Computed values

formula; space group; method; result; observed
silver bismuth telluride; R-3m; r²SCAN+rVV10; "ρ 8.18 g/cm3; energy above the lowest-energy combination of other phases 13 meV/atom; cohesive energy (E_coh) 2.87 eV/atom; Fermi-level density of states 0.04 per eV per atom"; AgBiTe2 (room-temperature phase, hexagonal): density 8.3 g/cm³ (298 K, not thermodynamically stable, X-ray)
Ni5B3; I4/mcm; DFT (r2SCAN); "ρ 8.02 g/cm3; energy above the lowest-energy combination of other phases 38 meV/atom; cohesive energy (E_coh) 5.48 eV/atom; Fermi-level density of states 0.45 per eV per atom"; -
WBeSr2O6; Fm-3m; DFT (r2SCAN); "ρ 6.90 g/cm3; energy above the lowest-energy combination of other phases 132 meV/atom; cohesive energy (E_coh) 6.06 eV/atom"; -
Hf2MgGd4K2O12; C2/c; DFT (r2SCAN); "ρ 7.06 g/cm3; energy above the lowest-energy combination of other phases 40 meV/atom; cohesive energy (E_coh) 6.51 eV/atom"; -